Calculated properties

[r2SCAN+SOC] Ta5Sn (Cmmm): formation energy from the elements = 0.0 eV/atom
[HSE06] La3As2Bi (P-3m1): formation energy from the elements = -1.6 eV/atom
[PET-OMat-S+D3(BJ) (machine-learned potential)] Cu2SiS2Te (Imm2): formation energy from the elements = -0.3 eV/atom
[PBEsol] MgCd2Zn2Se5 (Imm2): formation energy from the elements = -0.7 eV/atom
[PBEsol] B5N3AsP (Amm2): formation energy from the elements = -0.4 eV/atom
[r2SCAN] SrGaN (P4/nmm): formation energy from the elements = -0.7 eV/atom
[PBEsol] Li3CoNi5Ge3 (Imm2): formation energy from the elements = -0.4 eV/atom
[LDA+SOC] CaAgSI (R-3m) (remark: doubtful: it includes the strain energy of another functional's geometry): formation energy from the elements = -1.3 eV/atom
[HSE06] NbRuPtPd (Pmmm): formation energy from the elements = -0.5 eV/atom
[PBEsol+D3(BJ)] Rb3AlGa2O6 (C2/m) (remark: doubtful: it includes the strain energy of another functional's geometry): formation energy from the elements = -2.2 eV/atom
[rev-vdW-DF2] Ti6RuAlC4 (P-6m2) (remark: doubtful: it includes the strain energy of another functional's geometry): formation energy from the elements = -0.8 eV/atom
[PBEsol] Au2MgSiS4 (Pmn21): formation energy from the elements = -0.6 eV/atom
[r2SCAN] YCuS2 (P3m1): formation energy from the elements = -1.6 eV/atom
[SevenNet-0 (machine-learned potential)] NiCu2 (C2/m): formation energy from the elements = 0.0 eV/atom
[BLYP] ordered Mg0.5Zn0.5Sc (Fm-3m): formation energy from the elements = -0.2 eV/atom
[HSE06] Ti2GaN (R-3m): formation energy from the elements = -1.2 eV/atom
[vdW-DF2] Li2MoOF5 (Cm) (remark: doubtful: it includes the strain energy of another functional's geometry): formation energy from the elements = -3.0 eV/atom
[vdW-DF3-opt1] Mo3S3Se2Te (Cm): formation energy from the elements = -0.8 eV/atom
[r2SCAN] Sn7Se4Te3 (R3m): formation energy from the elements = -0.3 eV/atom
[LDA] Sc6InGa2S3 (C2/m) (remark: doubtful: it includes the strain energy of another functional's geometry): formation energy from the elements = -1.3 eV/atom
[PET-MAD-S 1.6 (machine-learned potential)] Ag2PbBr4 (C2/m): formation energy from the elements = -0.8 eV/atom
[MACE-MPA-0+D3(BJ) (machine-learned potential)] ZnSbSe2S (P-1): formation energy from the elements = -0.2 eV/atom
[PBEsol] Li3MgZn6Al2 (R3m): formation energy from the elements = -0.1 eV/atom
[LDA] TiNbMoSi5 (P4/mmm) (remark: doubtful: it includes the strain energy of another functional's geometry): formation energy from the elements = -0.1 eV/atom
[r2SCAN+D3(BJ)-ATM+SOC] NaLuPoTe (R3m), 1 + 1 superlattice: formation energy from the elements = -1.3 eV/atom
[r2SCAN+rVV10] TiNbS3Se (Cm): formation energy from the elements = -1.4 eV/atom
[LDA] ZnNi2In (P4/mmm): formation energy from the elements = -0.2 eV/atom
[r2SCAN+SOC] BaZn3Ga (I4mm) (remark: doubtful: it includes the strain energy of another functional's geometry): formation energy from the elements = -0.3 eV/atom
[PET-OMAD-S (machine-learned potential)] HfRuN2 (Pmma): formation energy from the elements = -0.7 eV/atom
[PET-OMAD-S (machine-learned potential)] Pb3Hg3Se5Te (P3m1): formation energy from the elements = -0.2 eV/atom
[HSE06] Rb2TaNbO6 (Amm2) (remark: doubtful: it includes the strain energy of another functional's geometry): formation energy from the elements = -2.6 eV/atom
[HSE06] W2IrNi (Pmm2): formation energy from the elements = -0.1 eV/atom